F diffusion along the Rh(111)/N-terminated TiN(111) coincidence interface, 16:13 supercell match, relative rotation 13.9°, with the strain (-0.4% and -0.4%) applied to TiN
functional: r2SCAN
remark: this method missed its lab check; an idealized interface; metastable, as the host can rebuild around the defect; some host atoms leave their sites in the lowest form
energy of the interstitial F above the most stable state of F there: 1.81 eV